First-principles data

BaZrAl4Ge4 in P2/m, biaxially strained by -1.5% in the (001) plane
functional: PBE
longest distance from Ba to its first shell of neighbours: 3.695 Å
strain normal to the (001) plane: 1.915 %

Ba3ZrSn2O9 in Cmmm, biaxially strained by -0.75% in the (001) plane
functional: PBE
longest distance from Ba to its first shell of neighbours: 2.985 Å
strain normal to the (001) plane: 0.465 %

BaSnS2 in P2_1/c, [010] axis strained uniaxially by +2%
functional: r2SCAN
longest distance from Ba to its first shell of neighbours: 3.245 Å
mean transverse strain: -0.301 %

BaSrTi2O6 in Amm2, +3% uniaxial strain along [010]
functional: PBE
longest distance from Ba to its first shell of neighbours: 2.929 Å
mean transverse strain: -1.226 %

BaSrF2Cl2 in Imma, -0.5% uniaxial strain along [010]
functional: PBE
longest distance from Ba to its first shell of neighbours: 2.675 Å
mean transverse strain: 0.161 %

Ba4Hf3ZrS12 in P-1, [001] axis strained uniaxially by -1%
functional: r2SCAN
longest distance from Ba to its first shell of neighbours: 3.444 Å
mean transverse strain: 0.275 %

BaAg2ZrTe4 in Cmm2
functional: PBE
longest distance from Ba to its first shell of neighbours: 3.792 Å

Ba2AuSbS4 in Pmmm, P = 0.5 GPa
functional: PBEsol
longest distance from Ba to its first shell of neighbours: 3.355 Å
change in volume: -1.383 %

BaPbZr2O6 in Pmm2, biaxially strained by +1.5% in the (010) plane
functional: PBE
longest distance from Ba to its first shell of neighbours: 3.187 Å
strain normal to the (010) plane: -0.920 %

perovskite BaZrS3 in Pnma
functional: r2SCAN
longest distance from Ba to its first shell of neighbours: 3.337 Å

Ba2TiPbO6 in Amm2
functional: r2SCAN
longest distance from Ba to its first shell of neighbours: 3.031 Å

Ba2LaCu3O7 in Pmmm, biaxially strained by -1.5% in the (001) plane
functional: r2SCAN
longest distance from Ba to its first shell of neighbours: 2.964 Å
strain normal to the (001) plane: 1.273 %

beta-K2SO4-type Ba2SiO4, P = 4 GPa
functional: PBEsol
longest distance from Ba to its first shell of neighbours: 2.812 Å
change in volume: -4.455 %

BaPbSn2O6 in Amm2, biaxially strained by +1% in the (001) plane
functional: PBE
longest distance from Ba to its first shell of neighbours: 3.049 Å
strain normal to the (001) plane: -0.622 %

Ba2AgSi3 in Fddd, [001] axis strained uniaxially by +2.4%
functional: PBE
longest distance from Ba to its first shell of neighbours: 3.662 Å
mean transverse strain: -0.373 %

yavapaiite-type BaMoP2O8, [001] axis strained uniaxially by +1%
functional: PBEsol
longest distance from Ba to its first shell of neighbours: 3.147 Å
mean transverse strain: -0.252 %